Simulation summary

1. WTaSi2C4 (P3m1): DFT-PBEsol (remark: without LO-TO splitting) highest Γ-point phonon frequency 785 1/cm
2. Y2Pd2O5 (P42/m): r2SCAN+D3(BJ)-ATM harmonic mean of the directional hole effective masses 2.885 m0, ω_max(Γ) of the simulation cell 624.2 1/cm
3. chalcopyrite SnZnAs2 (I-42d), -1.6% [001] uniaxial strain: PBEsol+U E_strained − E_unstrained 1.181 meV/atom, uniaxial normal stress (compression negative) -0.935 GPa
4. Zn6TiO8 (zinc titanium oxide) (Fm-3m), +1.5% [111] uniaxial strain: DFT-PBEsol (remark: without LO-TO splitting) highest Γ-point phonon frequency 610 1/cm
5. LiCuC2 (P4/mmm): rev-vdW-DF2 (remark: without LO-TO splitting) highest Γ-point phonon frequency 1963 1/cm
6. TiV5C3 (R3): DFT-r2SCAN density of electronic states g(E) within roughly 0.2 eV on either side of the Fermi level 0.678 states/eV per atom
7. ScZn2BiO6 (R3): r2SCAN+D3(BJ)-ATM ΔE_f -2.0 eV/atom
8. Ta-Au compound TaAu5 (C2/m), P = 9 GPa: HISS+SOC density of electronic states g(E) within roughly 0.2 eV on either side of the Fermi level 0.284 states/eV per atom